First-principles data

crystal & system & theory & electron affinity [eV] \\
\hline
PbS2 & film with its surfaces parallel to the (010) planes, approximately 10 Å thick, with Sn on the outermost Pb sites & DFT-LDA & 4.3 \\